DFT results

formula	symmetry	system	theory	result
TiW3N4	Imm2	(100) surface, 7.1 Å film	DFT (r2SCAN)	mean distance to the closest neighbouring atom 2.088 Å; vertical distance between the film's topmost and bottommost nuclei 5.550 Å; shortest interatomic distance d_min 2.000 Å
Pt4Cu(110) surface	I4/m	film 12.9 angstroms in thickness	DFT (LDA)	computed VBM–CBM gap 0.00 eV
Mg4In3	Immm	-	DFT (PBEsol)	volume per atom 22.4 Å³/atom
K5AuCl4(100) surface	C2/m	film 12.9 angstroms in thickness	DFT (PBEsol)	EA 1.00 eV